DFT results

Task: estimate the r2SCAN+rVV10 result for MnScInTe3 in No. 62.
Answer: average Bader charge of Mn 0.86 e, average Bader charge of Sc 1.68 e, average Bader charge of In 0.58 e and average Bader charge of Te -1.04 e

Task: estimate the HSE06 result for NbTeI3 in No. 13.
Answer: theoretical E_gap 1.22 eV

Q: What does r2SCAN give for Zr2Ru3In in No. 123?
A: The heat of formation is -0.55 eV atom⁻¹.

Q: What does r2SCAN give for ThRhAl in No. 189?
A: The real part of the dielectric function at 633 nm is -2.7 and the Im(ε) at 633 nm is 19.

Task: estimate the r2SCAN result for CaLaH5 in No. 109.
Answer: average Bader charge of Ca 1.51 e, average Bader charge of La 1.84 e and average Bader charge of H -0.67 e

Task: estimate the r2SCAN result for Zr2Nb in No. 12.
Answer: G 33.6 GPa, elastic modulus 91.2 GPa, Poisson ratio 0.36, density 7.13 g/cm^3, bulk modulus (K) 106 GPa and universal anisotropy 0.11

Task: estimate the r2SCAN result for ordered TiGe0.5Si0.5 in No. 38 (remark: metallic, and in good metals electrons carry most of the heat).
Answer: electron thermal conductivity ke at 300 K (WF law) 29 W m⁻¹ K⁻¹, B/G ratio 1.68, longitudinal elastic wave velocity (vl) 7.00 km/s, sound velocity vT (shear mode) 4.03 km/s, average sound velocity 4.48 km/s, ΘD 537 K and minimum lattice thermal conductivity 1.4 W m⁻¹ K⁻¹

Task: estimate the r2SCAN result for Y6SbP3S2 in No. 12.
Answer: bare plasma frequency ωpl 4.02 eV, rms band velocity at the Fermi level 7.41 ×10⁵ m/s, ρ·λ 23.1 ×10⁻¹⁶ Ω m², lowest plasma frequency ωp 3.79 eV, largest principal plasma frequency 4.16 eV and figure of merit ρλ along the optimal transport axis 21.4 ×10⁻¹⁶ Ω m²

Q: What does r2SCAN give for RbZn(HSeO3)2Cl in No. 13?
A: The energy offset between the first and second valence bands is 0.00 eV.

Q: What does r2SCAN give for La2NiPN in No. 11?
A: The average Bader charge of La is 1.63 e, the average Bader charge of Ni is -0.14 e, the average Bader charge of P is -1.45 e and the average Bader charge of N is -1.67 e.

Task: estimate the r2SCAN result for K4(O2)F6 in P-1.
Answer: CBM effective mass 18.00 m₀

Task: estimate the r2SCAN shifted to the HSE06 gap with spin–orbit coupling result for Rb2Hg3Te2 in C2/m.
Answer: 589 nm refractive index along an indicatrix axis inclined at 37° to a 2.89, refractive index along the b axis at 589 nm 3.54 and n(589 nm) at 47° from c 3.81

Task: estimate the r2SCAN result for LaAu2Si in No. 63.
Answer: heat of formation -0.68 eV atom⁻¹

Task: estimate the r2SCAN result for ScHf3Zr3N8 in No. 166.
Answer: interband part of Im ε(ω) at a photon energy of 3 eV 4.6 and interband part of Im ε(ω) at a photon energy of 5 eV 5.4

Q: What does r2SCAN give for LuBiO3 in No. 161?
A: The zz component of the Lu electric-field-gradient tensor in its principal axis system is 15.3 ×10²¹ V/m², the Lu quadrupolar asymmetry parameter ηQ is 0.00, the abs(CQ) for Lu is 1292 MHz, the highest-frequency Lu NQR line is 277 MHz, the zz component of the Bi electric-field-gradient tensor in its principal axis system is -41.9 ×10²¹ V/m² and the Bi quadrupolar asymmetry parameter ηQ is 0.00.

Task: estimate the r2SCAN+rVV10 result for Ba2AgZnN in No. 11.
Answer: mean Ba Bader volume 29.5 Å³, mean Ag Bader volume 36.5 Å³, mean Zn Bader volume 20.6 Å³ and mean N Bader volume 18.8 Å³